First-principles data

Formula  Space group  Case  Theory  Remark  Result
MoPt2-type Ni2V(001)  -  7.5 Å film  DFT-PBEsol  -  mean NN distance 2.458 Å; film thickness (nucleus to nucleus) 6.154 Å; shortest interatomic distance 2.447 Å
Cu3Ni2(110)  I4/mmm  3.5 Å film  DFT-PBE  -  total magnetic moment per atom 0.21 μB/atom
NbZr2CN2  Cm  -  DFT-PBEsol  -  E_f -1.04 eV atom⁻¹
C16 CuAl2  -  Au_Cu center, 1 in 8  DFT (LDA)  -  energy of substitution -0.21 eV
delafossite CuLaO2(11-20)  R-3m  7.7 Å film  DFT-PBE  -  mean NN distance 1.936 Å; film thickness (nucleus to nucleus) 5.488 Å; shortest interatomic distance 1.804 Å
Al5CuMoW  P4/mmm  Nb_W center, 1 in 4  DFT-PBE  -  density of states within about 0.4 eV of the Fermi energy 0.209 states/eV per atom
MoWN2  Pmm2  Sn_Mo center, 1 in 8  LAK  doubtful: it includes the strain energy of another functional's geometry  energy of substitution 3.18 eV
1T-Sc2CCl2  P-3m1  sheet, 2 layers  rVV10  -  electron affinity (EA) 5.22 eV
PbCdSe2  R-3m  (11-20) surface, 6.2 Å film  DFT-PBEsol  -  IP 4.65 eV
chalcopyrite AlCuSe2(110)  -  7.9 Å film  HSE03  -  IP 6.00 eV
NbVC2  P-6m2  neutral Nb_V center, 36-atom cell, from the pure elements  DFT-r2SCAN  doubtful: it includes the strain energy of another functional's geometry  formation energy 0.18 eV
cubic BAs(110)  -  5.1 Å film  DFT-PBE  -  electron work function 5.50 eV